Calculated properties

When Si2H6* dissociation to 2 SiH3* on Rh(111) pre-covered with 11.9 F atoms/nm² (simulation cell of 1.01 nm² in the surface plane) is calculated with rev-vdW-DF2 (remark: not checked against measurements; an adsorbed state may be short-lived; it may split as it lands), the surface reaction energy ΔE, each adsorbate in its own cell is 0.01 eV.